Calculated properties

Formula, System, Functional, Remark, Result
"bare, unpassivated (0001) surface of the α polymorph of Al2O3", "C atom (bonded to 2 H, and to O and Al of the surface) of intact adsorbed CH2, coverage = 0.73/nm2", r2SCAN on r2SCAN+rVV10 geometries, -, "ground-state Bader charge of C -0.31 e; Q_Bader of C (final state, incl. core-hole charge) -0.82 e; Bader electrons gained by the adsorbate upon core-hole creation (overestimates the charge transfer) 0.61"
"SiMe4 adsorbed on Si(111), with one Cl on each top Si atom", "coverage 0.87 × 10¹⁴ cm⁻², molecular state", HSE06-D3//r2SCAN+rVV10, not checked against measurements, ΔE_ads (negative means binding) -0.35 eV